Computed values

## TaTiO4 in I-4m2
DFT (PBEsol) results
E_form: -2.90 eV atom⁻¹

## GaAg2LaS4 in I-42m
HSE06+D3 results
E_form: -1.09 eV atom⁻¹

## V3O3Cl2F in I4/m
r²SCAN+U results
E_form: -2.31 eV atom⁻¹

## TiV2C3 in P21/m
DFT (PBEsol) results
E_form: -0.66 eV atom⁻¹

## MgTe5 in C2
r²SCAN+rVV10 results
E_form: -0.26 eV atom⁻¹

## InSr2Li3O4 in R3m
DFT (r2SCAN) results
E_form: -2.09 eV atom⁻¹

## HfAg2O3 in R3c
DFT (r2SCAN) results
E_form: -1.96 eV atom⁻¹

## InCa3O in Pm-3m
DFT (r2SCAN) results
E_form: -1.57 eV atom⁻¹

## BAsO3 in R3c
DFT (r2SCAN) results
E_form: -1.84 eV atom⁻¹

## Be4Ac3YO10 in P1
DFT (r2SCAN) results
E_form: -3.32 eV atom⁻¹

## SnC2H6F2 in P21/c
r²SCAN+rVV10 results
E_form: -0.76 eV atom⁻¹

## PbSiF6 in P-1
r²SCAN+rVV10 results
E_form: -3.19 eV atom⁻¹

## Mg2TaAlB8 in P6/mmm
DFT (r2SCAN) results
E_form: -0.35 eV atom⁻¹

## CoO2 in Pa-3
DFT (r2SCAN) results
E_form: -1.00 eV atom⁻¹

## NaCd4O4 in I4/m
DFT (PBEsol) results
E_form: -0.99 eV atom⁻¹

## AlGaBaO4 in P21
DFT (r2SCAN) results
E_form: -2.88 eV atom⁻¹